According to rev-vdW-DF2, Zr2TiWSi4 [Pm, No. 6] (under biaxial strain of +2.25% in the (001) plane, other dimensions fixed) has an average DOS within approximately ±0.2 eV of the Fermi level of 0.590 states/eV per atom.
In the lab, unstrained ZnSe (zincblende, F-43m) shows a hole mass of 0.6 m_e. At the SOGGA11 level, 2H-ZnSe (uniaxial [11-20] strain of -1.5%) shows a harmonic average of the effective mass of holes over crystal directions of 0.340 m0, a strain energy Es of 1.373 meV per atom and a uniaxial tensile stress (negative in compression) of -1.005 GPa.
According to rev-vdW-DF2, HfSn3TeS7 [Pm, No. 6] has a calculated energy band gap of 0.00 eV.
At the rev-vdW-DF2 level, LuInS3 [Cmc21, No. 36] shows a median ħω of optical transitions of 5.235 eV.
According to PET-MAD-S 1.6 (machine-learned potential), RbKHgTe [F-43m, No. 216] has a formation enthalpy of -0.90 eV atom⁻¹.
According to DD-r2SCANH, Cd3GeS3Te [Amm2, No. 38] ((001) plane strained biaxially by -4.5%) has a calculated Eg^dir of 2.194 eV.
According to r²SCAN, AuRhSe2 [P63/mmc, No. 194] has an average volume per atom of 22.0 Å3/atom.
According to PBEsol, IrCo2Cu2Al [Imm2, No. 44] (at p = 12 GPa) has a maximum first-shell Al–neighbour separation r_max of 2.653 Å and a relative change in volume ΔV/V0 of -5.430 %.
At the HSE06+BSE level, Ba2HfO4 [I4/mmm, No. 139] shows a 589 nm refractive index with excitonic contributions included of 2.079.
According to PET-OMAD-S+D3(BJ) (machine-learned potential), GaAlS2 [P-6m2] (remark: without LO-TO splitting) has a top zone-centre optical mode of 502 cm^-1.
According to PBEsol, CaMgAuSi2 [I-4m2, No. 119] has a formation enthalpy of -0.52 eV atom⁻¹.
According to WC, FeGaAl [I4mm] has a Hill shear modulus of 95.65 GPa, a VRH-averaged elastic modulus E of 238.9 GPa, an elastic constant C11 of 249.0 GPa, an elastic constant C12 of 116.4 GPa, an elastic constant C13 of 119.8 GPa and an elastic constant C33 of 217.3 GPa.
At the r2SCAN+SOC level, Nb8Si [I4/mmm, No. 139] shows a formation enthalpy of -0.13 eV atom⁻¹.
According to r²SCAN, W3GaC2 [P63/mmc, No. 194] ((0001) plane strained biaxially by -0.8%) has an ε⊥ (normal to the (0001) plane) of 0.743 %.
According to MACE-MPA-0 (machine-learned potential), TaIr8 [I4/mmm, No. 139] has an elastic constant C44 of 230.8 GPa, a polycrystalline Poisson's ratio ν (Hill average) of 0.277, a longitudinal sound velocity vl (polycrystalline) of 5.521 km/s, a transverse acoustic velocity vT in polycrystalline form of 3.066 km/s and a θD^el of 414.3 K.
At the PBEsol level, KBaBi [P-62m, No. 189] shows a Hill shear modulus of 12.49 GPa, a VRH-averaged elastic modulus E of 31.48 GPa, an elastic constant C11 of 36.28 GPa, an elastic constant C12 of 14.30 GPa and an elastic constant C13 of 13.61 GPa.
At the HSE06 level, Na2SrMnP2O8 [P-3m1, No. 164] shows a total magnetic moment per atom of 0.36 Bohr magnetons per atom.
According to r²SCAN, Cd3ZnSe3Te [Pmm2] has an average volume per atom of 28.6 Å3/atom.
According to LDA, Ta5W4Co [P4/mmm, No. 123] (remark: doubtful: it includes the strain energy of another functional's geometry) has a formation enthalpy of -0.09 eV atom⁻¹.
At the PBEsol level, Lu4CTe3 [Cmmm, No. 65] shows an average volume per atom of 23.6 Å3/atom.
As measured, VO2 (P21/c) has a band gap of 0.6 eV (298 K). At the PBEsol level, VO2 [P21/c, No. 14] shows a calculated energy band gap of 0.00 eV.
According to PET-OMAD-S (machine-learned potential), Ag9Al5In [R3] (remark: without LO-TO splitting) has a top zone-centre optical mode of 298 cm^-1.
At the PBEsol level, L10 VRh shows a calculated energy band gap of 0.00 eV.
At the PET-MAD-S 1.6 (machine-learned potential) level, MgHgSeTe [P3m1, No. 156] (remark: without LO-TO splitting) shows a top zone-centre optical mode of 311 cm^-1.